a free-standing (111) film of 5 cation layers cut from cubic (fluorite, Fm-3m) CeO2, with 1 NH3 taken up on each face per 51 Å² cell; r2SCAN+rVV10 (remark: not checked against measurements); surface stress σ_s parallel to the 7.67 Å side of the cell (+ tensile, − compressive): 3.46 N/m; surface stress in the in-plane direction orthogonal to the 7.67 Å edge of the surface cell (positive values tensile): 3.47 N/m; absolute off-diagonal component of the surface stress tensor, with one axis along the 7.67 Å cell edge: 0.00 N/m